B2GaN2P (I-4m2, no. 119); r2SCAN (remark: doubtful); effective mass of electrons 0.47 m0